Computed values

| Compound | Symmetry | Theory | Calculated band gap [eV] |
|---|---|---|---|
| Mn₂WO₇ | P3c1 | r2SCAN+U+rVV10 | 1.71 |